r2SCAN predicts that orthorhombic HgO<sub>8</sub>OsY<sub>2</sub> (Cmmm) has a nearest neighbours (Os–O) of 1.84 Å, a nearest neighbours (Hg–O) of 2.00 Å and a nearest neighbours (Y–O) of 2.21 Å.
r2SCAN predicts that orthorhombic Al<sub>2</sub>Co<sub>3</sub>Ti (Cmmm) has a nearest neighbours (Ti–Co) of 2.47 Å and a nearest neighbours (Co–Al) of 2.49 Å.